HSE06 hybrid DFT predicts that O-deficient site (V_O) with added S close to the a-SiO2/a-InGaZnO4 interface (0.3 Å deep in a-SiO2, measured from interface 1) (remark: one site in one model) has a total spin magnetization in charge state +1 of 1 Bohr magnetons, a shortest bond distance from the S atom, to a neighbouring Si, charge state +1 of 2.181 Å, an intrinsic atomic orbital (IAO) partial charge of S in charge state +1 of -0.27 e and a largest atomic Hirshfeld spin population, on S, charge state +1 of 0.41 Bohr magnetons.

HSE06 hybrid DFT predicts that C interstitial near the nitrided SiO2/4H-SiC interface on the polar (0001) and (000-1) faces (0.4 Å into the 4H-SiC from interface 1, the Si face, (0001), of 4H-SiC against nitrided SiO2, bonded to 4 Si at charge +2, bonded to 4 Si at charge -2) (remark: one site in one model; the defect moves or rebonds away from this site) has a total spin magnetization in charge state -2 of 0.00 Bohr magnetons, a shortest bond distance from the C atom, to a neighbouring Si, charge state -2 of 1.851 Å and an intrinsic atomic orbital (IAO) partial charge of C in charge state -2 of -1.06 e.